{"formula": "θ-Al2O3", "sg": "C2/m", "case": "Cr substituting for Al (6-fold site), 1 in 12", "xc": "PBEsol", "energy of substitution [eV]": 2.99}